Computed values

crystal	space group	functional	me* [m_0]
AlLiN₄Si₂	#82	DFT-PBE	0.42